CoReO4 in Cmmm
functional: r2SCAN meta-GGA
calculated band gap: 0.00 eV

K$_2$Cu$_2$GeS$_4$ in C222
functional: r2SCAN+rVV10
calculated band gap: 1.21 eV
lab value: K2Cu2GeS4 (monoclinic): band gap = 2.3 eV (single crystal)

Cs3NaLiF5 in Cm
functional: r2SCAN0
calculated band gap: 9.04 eV

Rb$_2$PtTe$_2$ in Immm
functional: HSEsol
calculated band gap: 1.66 eV

AgScSe2 in C2
functional: HSE06 hybrid DFT
calculated band gap: 1.61 eV

BaAl2Te4 in I422
functional: HSE06 hybrid DFT
calculated band gap: 2.31 eV

KCdInSb$_2$ in I$\bar{4}$m2
functional: r2SCAN+rVV10
calculated band gap: 0.00 eV

Tl4BiO2F3 in P4/nmm
functional: HSE06 hybrid DFT
calculated band gap: 1.76 eV